[PBEsol] Na2Be2O3 (sodium beryllium oxide) (space group P2_1/c, No. 14), Ag dopant on a Na site (Ag(Na)), site fraction 1/8: substitution energy = 2.90 eV
[MACE-MPA-0 (machine-learned potential)] intermetallic MoAl5 (space group R-3c, No. 167), Cr dopant on a Mo site (Cr(Mo)), site fraction 1/8: substitution energy = 1.41 eV
[r2SCAN] Mg3CdZn2O6 (magnesium cadmium zinc oxide) (space group P3m1, No. 156), In dopant on a Zn site (In(Zn)) (site 2 of 2), site fraction 1/6 (remark: doubtful): substitution energy = 1.00 eV
[PBE] C54-TiSi2, Ta dopant on a Ti site (Ta(Ti)), site fraction 1/12: substitution energy = 0.17 eV